Simulation summary

According to transition-state theory on PBEsol with r2SCAN+rVV10's prefactor, one Sb adatom at the triangular-microfaceted B step of the Ag(111) surface (remark: the same calculation in r2SCAN+rVV10 missed its lab check on barriers) has a hopping rate per path for step descent at 25 °C of 5.4 s⁻¹, a hopping rate per path for step descent at 100 °C of 1100 s⁻¹, a hopping rate per path for step descent at 250 °C of 480000 s⁻¹ and a hopping rate per path for step descent at 400 °C of 1.4e+07 s⁻¹.